Simulation summary

## SiO₂/Si(001) interface, Si atom (bonded to 3 O at 1.62 to 1.63 Å and 1 Si at 2.48 Å; 1.2 Å from the defect's centre; 4.9 Å into the amorphous SiO2 from the interface) at an O vacancy (charge 0; 3.9 Å into the amorphous SiO2 from the interface) in a stack
r²SCAN ΔSCF on HSE06 geometries results
remark: atoms' shifts narrowly missed their lab check; one small model of the interface; the frozen core made Si's shifts 12% too large in test molecules
Si 2p core-level shift (CLS) referenced to the same atom in the defect-free cell: -0.65 eV